Calculated properties

compound, symmetry, system, theory, computed bandgap [eV], expt.
Cu2Cd0.5Zn0.5GeTe4, I-42m, statistically disordered mixed crystal, DFT-HSE06, 0.5, -
Ir0.25Al3.75C3, R-3m, statistically disordered mixed crystal, DFT-HSE06, 1.0, -
Y0.625Gd0.375AlO3, Pnma, statistically disordered mixed crystal, DFT-HSE06, 7.1, -
Ge0.5Si0.5, Fd-3m, statistically disordered mixed crystal, DFT-HSE06, 1.1, "Si0.5Ge0.5 (alloy, amorphous): optical gap 1.43 eV (film, hydrogenated a-Si,Ge:H, about 50 at.% Ge, magnetron sputtered, Tauc plot)"
Y0.75Gd0.25AlO3, Pnma, statistically disordered mixed crystal, DFT-HSE06, 7.2, -
Ga4SnO8, C2/m, -, DFT-r2SCAN, 2.9, -
MgV1.5Cr0.5O4, I41/a, random alloy, DFT-HSE06, 2.8, -
CaPt0.75Ir0.25O3, Cmcm, statistically disordered mixed crystal, DFT-HSE06, 1.9, -
WTe1.767Se0.233, P63/mmc, random alloy, DFT-HSE06, 1.3, -
In2Si1.5Ge0.5O7, C2/m, statistically disordered mixed crystal, DFT-HSE06, 4.5, -
Ni0.875Cu0.125O, Fm-3m, random alloy, DFT-HSE06, 2.6, -
Ag2BeGeS4, I-4, -, DFT-r2SCAN, 2.0, -